Computed values

- BaSrHfS₄ in Cmmm: HSE06 E_f -2.07 eV atom⁻¹
- tungsten trioxide in P4/nmm: WC E_f -2.18 eV atom⁻¹; vs experiment: WO3 (P21/c): formation enthalpy -201.45 kcal/mol, or -2.1839 eV/atom (298 K, yellow form)
- Sn₅S₈Se₂ in C2/m: LDA (remark: doubtful: it includes the strain energy of another functional's geometry) E_f -0.45 eV atom⁻¹
- WPO₄F in C2/c: WC (remark: doubtful: it includes the strain energy of another functional's geometry) E_f -2.01 eV atom⁻¹
- zinc selenide in P4₂/mnm: AM05 (remark: doubtful: it includes the strain energy of another functional's geometry) E_f -0.63 eV atom⁻¹; vs experiment: ZnSe (F-43m): formation enthalpy -163 kJ/mol
- ZrMnPt₂ in I4/mmm: mBEEF (remark: doubtful: it includes the strain energy of another functional's geometry) E_f -0.94 eV atom⁻¹
- Au₂In₆Sn in P3̄m1: r²SCAN E_f -0.19 eV atom⁻¹
- NbFeGe in Pnma: HSE06 (remark: doubtful: it includes the strain energy of another functional's geometry) E_f 0.01 eV atom⁻¹
- V₂RhPt₃ in Pmm2: WC (remark: doubtful: it includes the strain energy of another functional's geometry) E_f -0.52 eV atom⁻¹
- Ba₂Mg₆Si₂Ge in Amm2: LDA (remark: doubtful: it includes the strain energy of another functional's geometry) E_f -0.29 eV atom⁻¹
- CrPt₇ in Fm3̄m: GGA-PBEsol E_f -0.10 eV atom⁻¹
- Li₂RaGeTeSe₃ in Cm: HSE06 E_f -1.19 eV atom⁻¹
- Li2TlAsSe4 in I-42m: GGA-PBEsol E_f -0.55 eV atom⁻¹
- NaCl-type strontium sulfide: MACE-MPA-0 (machine-learned potential) E_f -2.15 eV atom⁻¹; vs experiment: formation enthalpy -113.1 kcal/mol (298 K)
- HfTi₃Ni₂Si₄ in Amm2: SCAN (remark: doubtful: it includes the strain energy of another functional's geometry) E_f -0.77 eV atom⁻¹
- MnAsSe₄ in C2/m, sheet, 1-layer: LDA (remark: doubtful: it includes the strain energy of another functional's geometry) E_f -0.10 eV atom⁻¹